At the r²SCAN molecular dynamics level, a struck Se lattice atom in tungsten(IV) selenide (2H stacking, 3 W nearest neighbours, 0 K, 150-atom cell with r2SCAN+rVV10 lattice parameters, initial velocity roughly 3° from [0001], at 47° to a bond, line of flight passing 0.2 Å from the Se atom 3.3 Å ahead, individual trajectory for a 42.8 eV recoil) shows a number of vacant Se sites left of 0.00, a number of vacant W sites left of 1, a number of atoms left out of place (interstitial, shifted or on another element's site) of 1, a number of atoms that took a like atom's site of 0.00 and a final distance of the struck atom from its site of 0.0 Å.